{"formula": "Ge2Sc2Te5", "sg": "P-3m1", "xc": "DFT-LDA", "electron effective mass [electron masses]": 0.58}
{"formula": "ordered Sc0.625In0.25Ga0.125N", "sg": "Cm", "xc": "DFT (PBEsol)", "electron effective mass [electron masses]": 0.42}
{"formula": "Sn3Se5S", "case": "atomically thin sheet, under an in-plane biaxial strain of -1%", "xc": "DFT-LDA", "electron effective mass [electron masses]": 0.32}
{"formula": "monoclinic zirconia", "case": "ε_biax = -4.5% in the (001) plane, all other strains zero", "xc": "DFT (PBEsol)", "electron effective mass [electron masses]": 1.22}
{"formula": "LuScSi2O7", "sg": "C2", "case": "under biaxial strain of +2.4% in the (100) plane", "xc": "DFT (PBEsol)", "electron effective mass [electron masses]": 2.23}
{"formula": "CdZn5S3Se3", "sg": "Cm", "case": "under biaxial strain of -0.5% in the (001) plane", "xc": "DFT (PBEsol)", "electron effective mass [electron masses]": 0.12}
{"formula": "ordered Zr0.25Ti0.75O2", "sg": "C222", "case": "under biaxial strain of +1.2% in the (100) plane", "xc": "DFT (PBEsol)", "electron effective mass [electron masses]": 0.66}
{"formula": "Na2MoO4 (sodium molybdate)", "sg": "Fd-3m", "case": "+0.5% [001] uniaxial strain", "xc": "LAK", "remark": "doubtful", "electron effective mass [electron masses]": 4.78}
{"formula": "Y2Al3BN6", "sg": "P3m1", "case": "in the In2Al3BN6 lattice", "xc": "DFT (PBE)", "electron effective mass [electron masses]": 1.59}
{"formula": "Nowotny–Juza lithium zinc phosphide", "xc": "DFT (PBE)", "electron effective mass [electron masses]": 0.32}
{"formula": "TiRuTe", "sg": "F-43m", "case": "under biaxial strain of +3% in the (111) plane", "xc": "rSCAN", "electron effective mass [electron masses]": 0.68}
{"formula": "Al2PAs", "sg": "Pmn21", "xc": "r2SCAN meta-GGA", "remark": "doubtful", "electron effective mass [electron masses]": 0.32}
{"formula": "CdGeO2", "sg": "P4mm", "case": "at 1 gigapascals", "xc": "r2SCAN+rVV10", "electron effective mass [electron masses]": 0.46}
{"formula": "Li3CaGaTe4", "sg": "P-43m", "xc": "DFT (PBEsol)", "electron effective mass [electron masses]": 0.24}
{"formula": "Sb2SSeTe", "sg": "R3m", "xc": "PBE+D3(BJ)", "electron effective mass [electron masses]": 0.30}
{"formula": "Li4SrSe2Br2", "sg": "P4/mmm", "xc": "DFT (PBE)", "remark": "doubtful", "electron effective mass [electron masses]": 0.68}
{"formula": "wurtzite CdSe", "sg": "P63mc", "case": "+1.2% biaxial strain in the (0001) plane", "xc": "LDA (VWN)", "remark": "doubtful: the gap is so narrow that the bands may be inverted", "electron effective mass [electron masses]": 0.03, "measured": "unstrained CdSe (P63mc): electron mass 0.13 m_e (at Γ)"}
{"formula": "ordered GeSe0.5Te0.5", "sg": "Cm", "case": "+1.5% axial strain along [010] at fixed cross-section", "xc": "DFT (PBEsol)", "remark": "doubtful: the gap is so narrow that the bands may be inverted", "electron effective mass [electron masses]": 0.13}
{"formula": "AuScO3", "sg": "C2/c", "xc": "DFT (PBE)", "remark": "doubtful", "electron effective mass [electron masses]": 1.22}
{"formula": "ordered Ge0.1Si0.9", "sg": "Imm2", "xc": "DFT (PBEsol)", "remark": "doubtful", "electron effective mass [electron masses]": 0.26}
{"formula": "Hg3Zn3S5Se", "sg": "P3m1", "xc": "DFT (PBEsol)", "remark": "doubtful: the gap is so narrow that the bands may be inverted", "electron effective mass [electron masses]": 0.05}
{"formula": "ordered MgTe0.5Se0.5", "sg": "P-6m2", "xc": "DFT (PBE)", "electron effective mass [electron masses]": 0.32}
{"formula": "MgSr2TeO6", "sg": "Fm-3m", "case": "in the MgBa2TeO6 lattice", "xc": "DFT (PBE)", "electron effective mass [electron masses]": 0.32}
{"formula": "ordered W0.5Mo0.5S0.5Te1.5", "sg": "Imm2", "xc": "DFT-LDA", "electron effective mass [electron masses]": 0.53}